First-principles data

CoGe2Ni3Si2 (P4mm); SevenNet-0 (machine-learned potential); formation enthalpy -0.32 eV atom⁻¹
Hg3Mg2Se5 (Imm2); SevenNet-l3i5 (machine-learned potential); formation enthalpy -0.60 eV atom⁻¹
PbRuO3 (I4/mcm); MACE-MPA-0 (machine-learned potential); formation enthalpy -1.08 eV atom⁻¹
O6PbSrTi2 (Fm-3m); r²SCAN (remark: doubtful: it includes the strain energy of another functional's geometry); formation enthalpy -3.03 eV atom⁻¹
AlB5N6 (Amm2); PBE+D2 (remark: doubtful: it includes the strain energy of another functional's geometry); formation enthalpy -1.00 eV atom⁻¹
AlIn3O6 (R3); MACE-MPA-0+D3(BJ) (machine-learned potential); formation enthalpy -2.12 eV atom⁻¹
LiNbO2 (P3m1); PBEsol; formation enthalpy -2.26 eV atom⁻¹
AsPSiZn (R3m); PBE; formation enthalpy -0.09 eV atom⁻¹
HfS4Zr (Pc); PBEsol (remark: doubtful: it includes the strain energy of another functional's geometry); formation enthalpy -1.63 eV atom⁻¹
Ge3Sb4 (Fd-3m); PBE; formation enthalpy 0.30 eV atom⁻¹
Nb4SeTe7 (Pm); r2SCAN+rVV10 (remark: doubtful: it includes the strain energy of another functional's geometry); formation enthalpy -0.52 eV atom⁻¹
Ba2SnGeF8 (P4mm); PET-MAD-S 1.6 (machine-learned potential) (remark: doubtful: it includes the strain energy of another functional's geometry); formation enthalpy -3.30 eV atom⁻¹
LaMnAsBi (I4/mmm); r²SCAN (remark: doubtful: it includes the strain energy of another functional's geometry); formation enthalpy -0.81 eV atom⁻¹
F4In2Mn (I4/mmm); r2SCAN+rVV10; formation enthalpy -2.20 eV atom⁻¹
AgCuSn (P3m1); PBEsol; formation enthalpy 0.16 eV atom⁻¹
Al3NiPt4 (P3m1); PBEsol; formation enthalpy -0.58 eV atom⁻¹